DFT results

According to r²SCAN, epsilon-Ti2N (at 600 kelvin) has a Λ_median of heat-carrying phonons of 37 nm, a median heat-carrier speed of 3.9 km s⁻¹ and a median relaxation time of heat-carrying phonons of 9.8 ps.